Simulation summary

According to HSE06+D4, SrAuAs [P6₃/mmc, #194] (+3% biaxial strain in the (10-10) plane) (remark: doubtful: the step to a band edge, which was taken from another method's bands, may not hold here) has a calculated band gap of 0.00 eV.

At the PBEsol+D3(BJ) level, Zn₃S₂Se [P3m1, #156] (P3m1 order with 17% unlike pairs) shows a V/N of 19.7 Å³ per atom.

According to DFT-PBE, Sc2OSeTe [Cm] (remark: doubtful: the cells may differ in a second way, such as a distortion that only some of them made, so their differences needn't come from the stated change) has a density of electronic states g(E) within roughly 0.4 eV on either side of the Fermi level of 0.146 states/eV per atom.

According to DFT-r2SCAN, Al₃AsP₂ [P3m1, #156] has a lowest ω_opt(Γ) (< 0 if imaginary) of 84.06 1/cm.

At the DFT-PBEsol level, ordered In₀.₈Ga₀.₂P [Imm2, #44] (-2.4% uniaxial strain along [001]) shows a V/N of 24.1 Å³ per atom.

According to PET-MAD-S 1.6 (machine-learned potential), ordered Sc₀.₅In₀.₅N [R-3m, #166] has a single-crystal elastic constant C44 of 90.15 GPa, a Poisson's ratio (Hill) of 0.253, a speed of sound (longitudinal, polycrystalline) of 7.275 km/s, a transverse sound velocity v_t of the polycrystalline aggregate of 4.182 km/s and a Θ_D (elastic) of 605.7 K.

According to DFT-r2SCAN, Cu2InAlO4 [P-3m1] has a K_0 of 158 GPa.

At the DFT (LDA) level, CaHf₂O₅ [Cmcm, #63] (+1.5% biaxial strain in the (001) plane, other dimensions held) (remark: doubtful) shows an orientationally averaged effective hole mass (harmonic average) of 1.416 m0.